Computed values

Formula & Symmetry & Theory & Electronic DOS in a window of about ±0.2 eV centered on the Fermi energy [states/eV per atom] \\
\hline
Au3Y2Ca & No. 123 & rVV10 & 0.685 \\